First-principles data

| Formula | Symmetry | System | Method | Remark | Result |
|---|---|---|---|---|---|
| V2MoGe6 | C222 | (001) surface, 19.7 Å film | DFT-PBEsol | - | vacuum work function 4.35 eV |
| hexagonal VTa3N4 | No. 187 | neutral vanadium vacancy, 32-site supercell | MS-B86bl | doubtful: the moment doesn't fit the electron count, so bands are partly filled on this k-mesh | net μ_spin per cell 1.956 Bohr magnetons; maximum local spin moment 0.700 Bohr magnetons |